At the r2SCAN level, KUO3 (Pm-3m) shows a density of 6.77 g/cm³, a signed distance to the hull of all other phases (positive above) of -68 meV per atom and a cohesive energy (E_coh) of 6.17 eV per atom.

At the r2SCAN level, B₅O₁₂Tm₃ (Pmna) shows a density of 6.92 g/cm³ and a signed distance to the hull of all other phases (positive above) of 5 meV per atom.

At the r2SCAN level, WC-type TeZr shows a density of 7.49 g/cm³, a cohesive energy (E_coh) of 5.02 eV per atom and an electronic density of states at the Fermi level N(E_F) of 0.124 per eV per atom.

According to r²SCAN+rVV10, Rb2LaThO3N (Pbcm) has a density of 6.36 g/cm³, a signed distance to the hull of all other phases (positive above) of 37 meV per atom and a cohesive energy (E_coh) of 5.68 eV per atom.

According to r2SCAN, Ni₁₅Si₇Zr₆ (R3m) (without spin polarization) has a density of 7.34 g/cm³, a cohesive energy (E_coh) of 5.64 eV per atom and an electronic density of states at the Fermi level N(E_F) of 0.515 per eV per atom.

According to PBEsol, N₄NaYZr₂ (R3̄m) has a density of 5.55 g/cm³ and a signed distance to the hull of all other phases (positive above) of 1 meV per atom.

According to r²SCAN+rVV10, Ba2BeSiO2N2 (C2) has a density of 5.48 g/cm³, a signed distance to the hull of all other phases (positive above) of 51 meV per atom and a cohesive energy (E_coh) of 5.72 eV per atom.

According to r2SCAN, Sc5Ta3B4C6 (P3m1) has a density of 7.28 g/cm³, a signed distance to the hull of all other phases (positive above) of 62 meV per atom, a cohesive energy (E_coh) of 7.15 eV per atom and an electronic density of states at the Fermi level N(E_F) of 0.26 per eV per atom.

At the r2SCAN level, C₄ISc₄Ta (P6₃/mmc) shows a density of 6.09 g/cm³, a signed distance to the hull of all other phases (positive above) of 72 meV per atom, a cohesive energy (E_coh) of 6.34 eV per atom and an electronic density of states at the Fermi level N(E_F) of 0.15 per eV per atom.

At the r²SCAN+rVV10 level, HfS₃Sn (Pnma) shows a density of 5.90 g/cm³, a signed distance to the hull of all other phases (positive above) of 89 meV per atom and a cohesive energy (E_coh) of 5.09 eV per atom. When it is measured, the density is 5.578 g/cm³ (orthorhombic, calculated from X-ray cell).

At the r2SCAN level, CoFe₂ (P3̄m1) shows a density of 8.27 g/cm³, a signed distance to the hull of all other phases (positive above) of 7 meV per atom, a cohesive energy (E_coh) of 4.84 eV per atom and an electronic density of states at the Fermi level N(E_F) of 0.39 per eV per atom.

According to r²SCAN+rVV10, Cl₂CsTbTe (Pnma) has a density of 4.79 g/cm³ and a signed distance to the hull of all other phases (positive above) of 19 meV per atom.